Calculated properties

crystal, space group, method, remark, V/N [A^3/atom]
CsRbAg2F6, I422, PET-MAD-S 1.6 (machine-learned potential), doubtful, 17.0
AlIn5PAs5, Pm, r2SCAN, -, 27.0